[PBEsol on r²SCAN geometries] AlN(0001), with NH2 on three in four of the top Al atoms and NH3 on the rest, one impact of a neutral 25 eV Ar atom, incident along the normal, aimed at a point 0.1 Å from the highest Al atom, on a line that passes 0.75 Å from H 0.6 Å above the top and 0.90 Å from H 0.5 Å above the top, slab at 0 K, at the moment of the greatest force on the projectile (remark: not checked against measurements; one trajectory, not a mean): potential energy V (zero for the slab at rest with the projectile far away) = 7.93 eV
[GGA-PBEsol] hydroxyl-terminated α-Al₂O₃(0001) (15.3 μ-OH/nm²), band of the Mo-O stretch of O bonded to Al and Mo (one mode per cell) at the reacting site after the step O-MoF5* + H2O → O-MoF4(OH)* + HF (earlier: MoF6 binds at O-H and loses F as HF), 1.4 nm² cell (remark: not checked against measurements; the product may have lower forms): infrared intensity per cell for polarization perpendicular to the surface = 130 km/mol
[r²SCAN with half a core hole] amorphous indium-gallium oxide (1:2 In:Ga), O atom (of a hydroxyl; neighbours Ga at 1.91 Å (which has 5 O), Ga at 2.07 Å (5 O), In at 2.31 Å (6 O); H at 1.003 Å; 1.0 Å from the defect) at interstitial H (charge +1; as a hydroxyl; nearest metals Ga at 2.3 Å, Ga at 2.5 Å, Ga at 2.6 Å, In at 2.8 Å and In at 2.9 Å), 1 eV broadening, energy scale calibrated to ZnO's measured peak (remark: not checked against measurements; a learned potential made the glass): oxygen K-edge photoabsorption cross section at peak 1 of 2 = 1.30 Mb, O K-edge XAS peak cross-section (peak 2 of 2) = 1.47 Mb
[r²SCAN] Cl_O in low-density a-InGaZnO₄ (5.53 g/cm³), mean over sites (remark: a learned potential made the glass; not checked against measurements; the sites that gave a value needn't be typical; some of the neutral vacancies are shallow in r2SCAN, and may ionise in a larger cell): Fermi level, counted upwards from the conduction band minimum, at which the ion takes two electrons and parts into a neutral O vacancy and a distant ion (charge +1) = 0.48 eV
[ωB97X-D3(BJ)] the transition state of the gas-phase protolysis HfI4 + HN(CH3)2 → Hf(N(CH3)2)I3 + HI, singlet path: imaginary frequency magnitude = 88 cm⁻¹, Hirshfeld charge of the first reactant fragment = -0.03 e
[HSE06] rutile titanium dioxide (space group P4₂/mnm, tetragonal), Pt_Ti, charge +1, spin 1/2, about C1 symmetry, nucleus: Pt with 6 O at 1.90 to 1.99 Å, part of the defect, 1.9 Å from the atom with the most spin: net spin within the atom's Voronoi cell = 0.297 electrons, d contribution to the site's PAW-sphere spin magnetisation = 0.295 electrons
[LAK on r²SCAN geometries] amorphous 4:1:1 indium-gallium-zinc oxide, O atom (bonded to 2 In and 2 Zn; 2.76 Å from the defect) at interstitial H (charge -1; as H on metal; nearest metals In at 1.8 Å, In at 2.1 Å, Zn at 3.0 Å, In at 3.1 Å and In at 3.4 Å) (remark: such values missed their lab check; a learned potential made the glass; usually not the lowest form at this charge): NQCC C_Q for ¹⁷O = 0.88 MHz
[rev-vdW-DF2] reaction Ru(Me-amd)2(CO)2* → Ru(Me-amd)(CO)2* + Me-amd* on Ru(10-15) precovered with 17.7 Si per nm², 1.69 nm² cell, Me-amd: N,N'-dimethylacetamidinate (remark: this method missed its lab check on clean surfaces' barriers; the surface itself rearranges; the layer is metastable; DFT didn't follow the whole path): activation energy from the adsorbed reactant = 0.31 eV, transition-state energy relative to the gas-phase reactant = -2.09 eV
[rev-vdW-DF2] reaction Al(N(CH3)2)2(iPr-amd)* → Al(N(CH3)2)2* + iPr-amd* on Al-terminated NiAl(100), iPr-amd: N,N'-diisopropylacetamidinate (remark: this method missed its lab check): activation energy from the adsorbed reactant = 0.72 eV, transition-state energy relative to the gas-phase reactant = -2.28 eV
[r²SCAN with a full core hole] amorphous gallium-zinc oxide (1:1 Ga:Zn), O atom (neighbours Ga at 1.81 Å (which has 4 O), Zn at 1.90 Å (4 O), Zn at 1.98 Å (4 O)), defect-free, quenched sample 5, 1 eV broadening, energy scale calibrated to ZnO's measured peak (remark: such values missed their lab check; a learned potential made the glass): E_onset (O K-edge, σ = 0.25 Mb) = 532.33 eV, intensity-weighted mean energy of the O K-edge absorption (528–548 eV) = 538.52 eV, O K-edge NEXAFS peak position (1st of 2) = 534.9 eV, O K-edge NEXAFS peak energy (2nd peak out of 2) = 536.5 eV
[HSE06] C-type Dy2O3, cobalt-for-dysprosium substitution, Wyckoff 8a site, 6-fold coordinated by O, mean neighbour distance 2.28 Å (remark: less sure for a partly filled d or f shell; a charge may not be stable; the host's gap may be too narrow; this method missed its lab check): transition level ε(1+/2+) measured from the VBM = 0.25 eV, transition level ε(1+/2+) measured down from the CBM = 5.21 eV, transition level ε(2-/1-) measured from the VBM = 5.36 eV, transition level ε(2-/1-) measured down from the CBM = 0.10 eV
[HSE06] interstitial H in amorphous In-Al-Zn oxide (In:Al:Zn = 3:1:2), 154-atom sample no. 5, Fermi level at the conduction band minimum, against ½H2 (remark: a learned potential made the glass; the activation energy is too high, to judge by measurements on In-Ga-Zn oxides): E_f + Em (lowest formation energy, long-range migration barrier), q = +1 = 0.27 eV
[HSE06-D3(BJ)//r²SCAN+rVV10 with a CCSD(T) cluster correction] hydroxylated α-cristobalite SiO₂(101) (single silanols, 4.9 OH/nm²), reaction O-SiH(NMe2)(OH)* + H2O → O-SiH(OH)2* + HNMe2 (co-reactant's ligand exchange; following O-H* + SiH(NMe2)3 → O-SiH(NMe2)2* + HNMe2 and then O-SiH(NMe2)2* + H2O → O-SiH(NMe2)(OH)* + HNMe2; the grafted Si is bonded to one O of the surface), 1.63 nm² cell (remark: r2SCAN+rVV10 missed its lab check on barriers; a higher saddle may lie on the way; the path ends above the lowest product, and the step's own rise may be far lower): overall energy barrier including desorption (largest rise from any state to a subsequent one) = 0.90 eV
[HSE06] c-silicon, Te_Si-Oᵢ pair, charge +1, spin 1/2, about Cs symmetry, nucleus: Si with 4 Si at 2.35 to 2.36 Å, 3.63 Å from the atom with the most spin, mean of 2 alike (remark: probably depends on the cell's size): net spin within the atom's Voronoi cell = 0.012 electrons, PAW-sphere s spin population of the atom = 0.002 electrons, spin-up minus spin-down p occupation in the atom's PAW sphere = 0.001 electrons, d contribution to the site's PAW-sphere spin magnetisation = 0.001 electrons
[r²SCAN+rVV10 on rev-vdW-DF2 geometries] bare Ti(0001), ordered monolayer of the thiol C6H6S (R-SH → RS* + ½ H2, R = phenyl), 4.49 molecules per nm², 2 per cell (remark: not checked against measurements; r2SCAN+rVV10's magnetism here may be an artefact; a ring has leant over, and binds through its carbons; without spin, though the layer may be magnetic): monolayer formation energy per molecule from the uncoated substrate and the vapor (negative values favorable) = -4.20 eV
[HSE06] Au on Si's site near the interface of pseudomorphic Si0.75Ge0.25 on Si(001), 2.0 Å into the Si from interface 1, at a site bonded to 4 Si (remark: one site in one model; one charge is only metastable): vertical trap level above EV of Si₀.₇₅Ge₀.₂₅, charge state -1 → -2 = 1.01 eV, ionic relaxation energy in charge state -2 after a vertical transition from charge state -1 = 0.11 eV, vertical trap level above EV of Si₀.₇₅Ge₀.₂₅, charge state -2 → -1 = 0.77 eV, ionic relaxation energy in charge state -1 after a vertical transition from charge state -2 = 0.13 eV, configuration-coordinate difference ΔQ between the -1 and -2 charge states = 2.0 amu^½ Å
[HSE06] interstitial oxygen close to the interface between SiO₂ and GaN(11̄00), 0.5 Å into the amorphous SiO2 from interface 1, bonded to 2 Si at charge 0 (remark: one site in one model; the defect moves or rebonds away from this site): total spin moment in charge state 0 = 0.00 μ_B, distance from the O atom to its nearest bonded neighbor, Si, in the 0 charge state = 1.619 Å, IAO charge of the O atom, charge state 0 = -0.90 e
[r²SCAN on r²SCAN+rVV10 geometries] bare 4H-polytype SiC(112̄0), reacted SiMe3(NMe2) (split into C4H12NSi (on C and Si) and CH3 (on Si)), coverage 0.93 per nm² (remark: other products may be lower): change in vacuum level on adsorption (after minus before) = -1.48 eV
[r²SCAN] fluorine interstitial close to the amorphous Al₂O₃/amorphous InGaZn₄O₇ interface, 0.1 Å into the amorphous Al2O3 from interface 1, bonded to 1 Al + 1 Zn at charge +1, bonded to 2 Al at charge -1 (remark: one site in one model; one charge is only metastable; the glass itself may hold the carrier; includes a wider rearrangement of the stack; the defect moves or rebonds away from this site; not converged with the cell's size; the same calculation in HSE06 missed its lab check): 0/-1 trap level above the valence band edge of amorphous InGaZn₄O₇ = 0.08 eV
[r²SCAN with HSE06 band edges] cubic ordered In₀.₂₅Al₀.₇₅As (space group P4̄3m, cubic), Ni_Al, an ordered alloy (remark: this method missed its lab check): minimum stable charge q_min = -2 e
[transition-state theory on rev-vdW-DF2//r²SCAN+rVV10] hydrogen-terminated germanium (110) with one Ge-H bond per top-layer atom, etch step (*Ge)(*GeH)2Ge• + NF3(g) → (*Ge)(*GeH)2GeF + NF2(g) (the dangling bond taking F from NF3), 1.36 nm² cell (remark: r2SCAN+rVV10 missed its lab check on barriers; semilocal DFT tends to lower or remove radicals' barriers): log10 of the elementary-step rate per free surface site in s⁻¹ from the gas at p = 1 Torr and T = 25 °C = 3.7, log10 of the elementary-step rate per free surface site in s⁻¹ from the gas at p = 1 Torr and T = 250 °C = 3.5, log10 of the elementary-step rate per free surface site in s⁻¹ from the gas at p = 1 Torr and T = 600 °C = 3.5
[HSE06] monoclinic ZrO2 (space group P21/c), Nb on Zr's site next to interstitial F, charge -1, spin 1/2, about C1 symmetry, nucleus: Nb with 7 O at 1.97 to 2.39 Å, part of the defect and with the most spin (remark: transition-metal guests' couplings missed their lab check; much of the isotropic part may be the PAW potential's error; the PAW potential put a test molecule's isotropic part far off; the orbital term is left out, and may be large): ⁹³Nb Fermi contact hyperfine coupling a_iso = -198 MHz
[r²SCAN+rVV10//rev-vdW-DF2] the reaction H2* → 2 H* on Ir(211) precovered with 2.2 acac per nm², 1.82 nm² cell, acac: acetylacetonate (remark: the same calculation in rev-vdW-DF2 missed its lab check on clean surfaces' barriers; the saddle is mainly another motion than the bond's breaking): Ea of the reverse step, with the products adsorbed apart as the reference = 1.27 eV, transition-state energy relative to the gas-phase reactant = 0.02 eV
[r²SCAN] cubic ordered In₀.₂₅Al₀.₇₅P (space group P4̄3m, cubic), Mo_Al, an ordered alloy (remark: the spin is unsure): number of unpaired electrons per defect of charge +2 = 1, number of unpaired electrons per defect of charge +1 = 2, Mo local moment for q = +2 (PAW sphere) = 0.93 μ_B, Mo local moment for q = +1 (PAW sphere) = 1.60 μ_B
[ωB97M-V//r²SCAN+rVV10] NiCl₂ (101̄4), reaction Ni* + 2 Cl* + 2 Hacnac(g) → Ni vacancy + Ni(acnac)2(g) + 2 HCl(g) (acnac = 4-iminopent-2-en-2-olate) at a top Ni atom (originally bonded to 5 Cl), 1.44 nm² cell (remark: r2SCAN+rVV10 missed its lab check on which materials etch): overall reaction energy, normalized per atom removed = 2.71 eV
[r²SCAN+rVV10 on r²SCAN geometries] interstitially incorporated La in amorphous La₂Si₂O₇, charge +2, Fermi level at mid-gap, mean over cells' lowest sites (remark: not checked against measurements; a learned potential made the glass; charge or spin leaves the guest in some cells): incorporation energy with respect to bulk La = -3.54 eV, formation energy with μ_La set to the energy of an isolated La atom = -7.76 eV
[r²SCAN] amorphous 2:3:1 indium-gallium-zinc oxide, Ga atom (bonded to 4 O; 3.88 Å from the defect) at an O vacancy with one H 2.6 Å away (charge -1; as H on metal; the missing O was bonded to 3 In; the metals nearest to the vacant site are In at 1.5 Å, In at 2.0 Å, In at 2.3 Å, Ga at 3.1 Å and Zn at 3.2 Å) (remark: not checked against measurements; a learned potential made the glass; metals trap two of the electrons, and in HSE06 such forms are almost never as stable as charge +1; without the cell's charged background, about 0.2 eV higher per unit of positive charge; with the core hole its sign may differ): initial-state ΔBE(Ga 1s) vs. the Ga mean in the defect-free film = -0.14 eV, defect-induced initial-state shift in the Ga 1s binding energy of the same atom = 0.04 eV
[rev-vdW-DF2] dissociation of Co(CH₃NC(CH₃)NCH₂)(Me-amd)* into Co(Me-amd)* and CH₃NC(CH₃)NCH₂* on Co/Si-terminated CoSi₂(110), Me-amd: N,N'-dimethylacetamidinate (remark: this method missed its lab check): activation energy from the adsorbed reactant = 0.52 eV
[r²SCAN] amorphous In-Zn oxide (In:Zn = 2:1), In atom (bonded to 6 O; 2.74 Å from the defect) at interstitial H (charge +1; as a hydroxyl; nearest metals Zn at 2.4 Å, Zn at 2.6 Å, In at 2.7 Å, In at 2.9 Å and In at 2.9 Å) (remark: such values missed their lab check, which had only other elements; a learned potential made the glass): indium-115 quadrupolar coupling C_Q = 164 MHz, electric-field-gradient (EFG) asymmetry η = 0.64
[r²SCAN] W (tungsten) (space group Im3̄m, cubic), ordered alloy formed by replacing 1 out of every 16 W atoms with Re, neutral W15Re cell of symmetry Pm-3m: average lattice parameter a referred to the host unit cell = 3.162 Å
[HSE06-D3(BJ)//r²SCAN+rVV10] OH-functionalized amorphous HfO₂ (6.7 groups/nm²), reaction O-H* + InMe3 → O-InMe2* + CH4 (first ligand exchange), 1.19 nm² cell (remark: one patch of a glass that a learned potential made): calculated energy gap of the unreacted thin slab including surface states = 5.28 eV, vacuum-aligned highest occupied eigenvalue of the initial slab = -6.39 eV, energy of the slab's lowest unoccupied state relative to the vacuum level before reaction = -1.11 eV, calculated thin-slab band gap with surface states for the activated complex = 5.28 eV, calculated thin-slab band gap including surface states after the reaction and removal of any gaseous product = 5.23 eV, energy of the slab's highest occupied state with respect to vacuum after reaction and desorption of any gaseous byproduct = -6.45 eV
[r²SCAN] Si2CN4 (space group Aea2), interstitial Ni (remark: a lower state may be missing): Ni local moment for q = +2 (PAW sphere) = 1.53 μ_B, Ni local moment for q = +1 (PAW sphere) = 0.93 μ_B, Ni local moment for q = -1 (PAW sphere) = 0.26 μ_B, Ni local moment for q = -3 (PAW sphere) = 0.02 μ_B